Simulation summary

Calculations on SrCaTi2O6 (I-42m, tetragonal) with GGA-PBEsol (remark: doubtful: the cell and its end members may not have kept one structure) yield a ΔH_mix relative to SrTiO3 (I4/mcm) and CaTiO3 (I4/mcm) of 6.021 meV/atom.